| compound | space group | case | method | remark | result |
|---|---|---|---|---|---|
| CoPtNi | P3m1 | - | optB88-vdW | - | DOS near EF (about ±0.2 eV) 1.167 states/eV per atom; mean Fermi velocity ⟨vF⟩ 3.291 10⁵ m/s; spin polarization near the Fermi level -70.60 %; maximum atom-resolved spin moment 1.776 μB |
| L10 NiPd | - | - | LAK | - | DOS near EF (about ±0.2 eV) 1.120 states/eV per atom; mean Fermi velocity ⟨vF⟩ 3.397 10⁵ m/s; spin polarization near the Fermi level -78.80 %; maximum atom-resolved spin moment 1.047 μB |
| CuZr | Pm-3m | - | PBE | - | DOS near EF (about ±0.2 eV) 1.358 states/eV per atom; mean Fermi velocity ⟨vF⟩ 3.001 10⁵ m/s; maximum atom-resolved spin moment 0.000 μB |
| ordered CdS0.25Se0.75 | P4/mmm | - | LDA | - | DOS near EF (about ±0.2 eV) 0.295 states/eV per atom |
| Pb2ZrTaO6 | P4/mmm | -2.25% equibiaxial strain in (001) | LDA | - | DOS near EF (about ±0.2 eV) 0.427 states/eV per atom |
| FeNi2TeO6 | R3 | - | PBE | not the ground state | DOS near EF (about ±0.2 eV) 0.269 states/eV per atom; spin polarization near the Fermi level -92.23 %; maximum atom-resolved spin moment 3.823 μB |
| Si2CGe | P3m1 | at 6 GPa | GFN1-xTB (tight binding) | - | DOS near EF (about ±0.2 eV) 0.069 states/eV per atom |
| Ta3Se4S2 | - | atomically thin sheet, constrained to the Pt3Se4S2 lattice | PBE | - | DOS near EF (about ±0.2 eV) 0.531 states/eV per atom |